First-principles data

At the HISS + transition-state theory with r2SCAN prefactors level, an O vacancy in amorphous In-Ga-Zn oxide (In:Ga:Zn = 1:3:6) (mean over sites) (remark: a learned potential made the glass; not checked against measurements) shows a common logarithm of the vacancy jump frequency in s⁻¹ over the lowest barrier, charge state +2, at 100 °C of 2.3, a common logarithm of the vacancy jump frequency in s⁻¹ over the lowest barrier, charge state +2, at 250 °C of 5.4 and a common logarithm of the vacancy jump frequency in s⁻¹ over the lowest barrier, charge state +2, at 400 °C of 7.1.

At the HISS + transition-state theory with r2SCAN prefactors level, interstitial molecular H₂ in low-density amorphous InGaZnO₄ (ρ = 4.75 g/cm³) (average over sites adjacent to voids) (remark: a learned potential made the glass; not checked against measurements) shows a log10(Γ/s⁻¹) of the minimum-barrier H₂ → H(metal) + hydroxyl transition, q = 0, T = 100 °C of 6.1, a log10(Γ/s⁻¹) of the minimum-barrier H₂ → H(metal) + hydroxyl transition, q = 0, T = 250 °C of 7.6 and a log10(Γ/s⁻¹) of the minimum-barrier H₂ → H(metal) + hydroxyl transition, q = 0, T = 400 °C of 8.4.

At the HISS + transition-state theory with r2SCAN prefactors level, an O vacancy holding two H in amorphous In-Ga oxide (In:Ga = 1:2) (mean over sites) (remark: a learned potential made the glass; not checked against measurements) shows a base-10 logarithm of the transition-state-theory rate (per second) of the lowest-barrier H hop between metal neighbors, q = 0, 100 °C of -1.0, a base-10 logarithm of the transition-state-theory rate (per second) of the lowest-barrier H hop between metal neighbors, q = 0, 250 °C of 3.1 and a base-10 logarithm of the transition-state-theory rate (per second) of the lowest-barrier H hop between metal neighbors, q = 0, 400 °C of 5.3.

At the DD-PBE0 + transition-state theory with r2SCAN prefactors level, a molecule of H₂ occupying an interstice in an amorphous oxide of In and Ga in the atomic ratio 1:5 (average over sites adjacent to voids) (remark: a learned potential made the glass; not checked against measurements) shows a log10(Γ/s⁻¹) of the minimum-barrier H₂ → H(metal) + hydroxyl transition, q = 0, T = 100 °C of 1.3, a log10(Γ/s⁻¹) of the minimum-barrier H₂ → H(metal) + hydroxyl transition, q = 0, T = 250 °C of 4.4 and a log10(Γ/s⁻¹) of the minimum-barrier H₂ → H(metal) + hydroxyl transition, q = 0, T = 400 °C of 6.1.

According to HSE06 + transition-state theory with r2SCAN prefactors, oxygen vacancy (V_O) in amorphous indium gallium oxide with In:Ga = 1:1 (average over sites) (remark: a learned potential made the glass; not checked against measurements) has a common logarithm of the vacancy jump frequency in s⁻¹ over the lowest barrier, charge state +2, at 100 °C of 3.1, a common logarithm of the vacancy jump frequency in s⁻¹ over the lowest barrier, charge state +2, at 250 °C of 6.0 and a common logarithm of the vacancy jump frequency in s⁻¹ over the lowest barrier, charge state +2, at 400 °C of 7.6.

At the HSE06 + transition-state theory with r2SCAN prefactors level, a-In-Ga-Zn-O (In:Ga:Zn = 1:1:4) containing an H_i defect (average over sites) (remark: a learned potential made the glass; not checked against measurements) shows an order of magnitude (log10) of the per-second rate at which the proton moves to another O by its lowest-barrier hop at 100 °C, charge state +1 of 5.8, an order of magnitude (log10) of the per-second rate at which the proton moves to another O by its lowest-barrier hop at 250 °C, charge state +1 of 7.9 and an order of magnitude (log10) of the per-second rate at which the proton moves to another O by its lowest-barrier hop at 400 °C, charge state +1 of 9.1.

According to HSE06 + transition-state theory with r2SCAN prefactors, molecular H₂ trapped interstitially in an amorphous In/Ga/Zn oxide, In:Ga:Zn = 10:1:1 (average over sites adjacent to voids) (remark: a learned potential made the glass; not checked against measurements) has a lg of the lowest-barrier H₂ hop rate in s⁻¹ at 100 °C and charge 0 of -2.0, a lg of the lowest-barrier H₂ hop rate in s⁻¹ at 250 °C and charge 0 of 2.1 and a lg of the lowest-barrier H₂ hop rate in s⁻¹ at 400 °C and charge 0 of 4.4.

According to HSE06 (relaxed in HSE06) + transition-state theory with r2SCAN prefactors, a doubly H-occupied O vacancy in amorphous gallium zinc oxide (Ga/Zn = 5/1) (average over sites) (remark: a learned potential made the glass; not checked against measurements) has a common logarithm of the lowest-barrier rate per second for two H on metal sites combining into H₂, q = 0, 100 °C of -6.0, a common logarithm of the lowest-barrier rate per second for two H on metal sites combining into H₂, q = 0, 250 °C of -0.6 and a common logarithm of the lowest-barrier rate per second for two H on metal sites combining into H₂, q = 0, 400 °C of 2.5.

At the HSE06 (relaxed in HSE06) + transition-state theory with r2SCAN prefactors level, an O vacancy filled by one H in amorphous In-Ga-Zn oxide, In:Ga:Zn atomic ratio 1:3:2 (average over sites) (remark: a learned potential made the glass; not checked against measurements) shows a base-10 logarithm of the transition-state-theory rate (per second) of the lowest-barrier H hop between metal neighbors, q = +1, 100 °C of -9.5, a base-10 logarithm of the transition-state-theory rate (per second) of the lowest-barrier H hop between metal neighbors, q = +1, 250 °C of -2.9 and a base-10 logarithm of the transition-state-theory rate (per second) of the lowest-barrier H hop between metal neighbors, q = +1, 400 °C of 0.7.

At the HSE06 + transition-state theory with r2SCAN prefactors level, a-In-Ga-Zn-O (In:Ga:Zn = 4:1:1) containing an H_i defect (average over sites) (remark: a learned potential made the glass; not checked against measurements) shows an order of magnitude (log10) of the per-second rate at which the proton moves to another O by its lowest-barrier hop at 100 °C, charge state +1 of 6.6, an order of magnitude (log10) of the per-second rate at which the proton moves to another O by its lowest-barrier hop at 250 °C, charge state +1 of 8.4 and an order of magnitude (log10) of the per-second rate at which the proton moves to another O by its lowest-barrier hop at 400 °C, charge state +1 of 9.5.

According to HISS + transition-state theory with r2SCAN prefactors, an O vacancy holding two H in amorphous In-Ga-Zn oxide (In:Ga:Zn = 1:4:1) (average over sites) (remark: a learned potential made the glass; not checked against measurements) has a base-10 logarithm of the transition-state-theory rate (per second) of the lowest-barrier H hop between metal neighbors, q = 0, 100 °C of -0.3, a base-10 logarithm of the transition-state-theory rate (per second) of the lowest-barrier H hop between metal neighbors, q = 0, 250 °C of 3.5 and a base-10 logarithm of the transition-state-theory rate (per second) of the lowest-barrier H hop between metal neighbors, q = 0, 400 °C of 5.6.

According to HSE06 (relaxed in HSE06) + transition-state theory with r2SCAN prefactors, a molecule of H₂ occupying an interstice in an amorphous oxide of In and Ga in the atomic ratio 3:1 (average over sites adjacent to voids) (remark: a learned potential made the glass; not checked against measurements) has a log10(Γ/s⁻¹) of the minimum-barrier H₂ → H(metal) + hydroxyl transition, q = 0, T = 100 °C of 5.4, a log10(Γ/s⁻¹) of the minimum-barrier H₂ → H(metal) + hydroxyl transition, q = 0, T = 250 °C of 7.4 and a log10(Γ/s⁻¹) of the minimum-barrier H₂ → H(metal) + hydroxyl transition, q = 0, T = 400 °C of 8.5.